formula  symmetry  method  hole eff. mass (b direction) [mₑ]  mh* (4° from a) [mₑ]  m* of holes at 4° from the normal to (001) [mₑ]
monoclinic BaGaH5  P21  r²SCAN  0.86  1.1  1.4